DFT results

With HSE06, we obtain for rhombohedral ThGd2CaAs4 (R-3m, rhombohedral) a calculated direct band gap of 0.36 eV.

Calculations on BaSr2Hf6N9 (P-31m) (wavelength: 633, thickness: 10) with PBEsol, from the optical spectrum yield an intraband plasma energy ħω_p of 4.86 eV.

Calculations on orthorhombic Cr2V2SiB6 (Cmmm, orthorhombic) with r2SCAN with the coupling to phonons yield a r2SCAN Sommerfeld coefficient of 12.47 mJ/(mol K²).

With r2SCAN, we obtain for monoclinic PdMg2H4 (C2/c, monoclinic) a volume of 11 A^3/atom.